First-principles data

We ran our DFT code (r²SCAN) on WS2, doped with 10^20.3 cm⁻³ Nb, grown at 1100 °C with anion share 1 (remark: an upper limit) and found that its log10 of the compensating charge per cm³ is 12.

We ran HSE (33% exact exchange) defect energies in mass action on GaSb, doped with 10^17.8 cm⁻³ Zn, grown at 400 °C with anion share 0.6 and 10^−1 bar of hydrogen, annealed at 400 °C (remark: an upper limit) and found that its log10 of the compensating charge per cm³ is 12.

We ran VASP (PBEsol) on Si, doped with 10^18.7 cm⁻³ Ga, grown at 900 °C (remark: an upper limit) and found that its log10 of the compensating charge per cm³ is 12.

When WSe₂ with a WS₂ content of 35% and tantalum doping of 10^19 cm⁻³, for a growth temperature of 525 °C and an anion share of 0.6 is calculated with VASP (PBEsol with hybrid band edges) (remark: an upper limit), the log10 of the compensating charge per cm³ is 12.

We ran our DFT code (r²SCAN) on SnS, doped with 10^18.56 cm⁻³ Na, grown at 300 °C with anion share 1 (remark: an upper limit) and found that its log10 of the compensating charge per cm³ is 12.

We ran HSE (25% exact exchange, 33% in cubic BN) defect energies in mass action on a doped diamond (C) sample (dopant B, dopant density 10^19.5/cm³, growth temp. 1700 °C) (remark: an upper limit) and found that its log10 of the compensating charge per cm³ is 12.

When GaSb grown at 500 °C (anion share 0.6) with Be at a doping level of 10^19 cm⁻³ is calculated with our DFT code (r²SCAN) (remark: an upper limit), the log10 of the compensating charge per cm³ is 12.

When GaP, doped with 10^16.8 cm⁻³ Zn, grown at 620 °C with anion share 0.8 is calculated with our DFT code (r²SCAN) (remark: an upper limit), the log10 of the compensating charge per cm³ is 12.

We ran VASP (PBEsol with hybrid band edges) on MoS₂ grown at 1100 °C (anion share 0.95) with Nb at a doping level of 10^20.67 cm⁻³ (remark: an upper limit) and found that its log10 of the compensating charge per cm³ is 12.

We ran HSE (25% exact exchange, 33% in cubic BN) defect energies in mass action on BAs doped to 10^18.84 cm⁻³ with beryllium, grown at 900 °C in 10^−3 bar of hydrogen with the anion chemical potential a fraction 0.15 of the way from the anion-poor to the anion-rich limit, and subsequently annealed at 900 °C (remark: an upper limit) and found that its log10 of the compensating charge per cm³ is 12.

When GaP incorporating 25% GaAs and 10^17.25 beryllium atoms per cm³, grown at 600 °C with anion share 0.4 under a hydrogen pressure of 10^−1 bar and subsequently heat-treated at 475 °C is calculated with HSE (33% exact exchange) defect energies in mass action (remark: an upper limit), the log10 of the compensating charge per cm³ is 12.

We ran our DFT code (r²SCAN) on ZnTe, doped with 10^17.05 cm⁻³ P, grown at 900 °C with anion share 0.4 and 10^0 bar of hydrogen, annealed at 400 °C (remark: an upper limit) and found that its log10 of the compensating charge per cm³ is 12.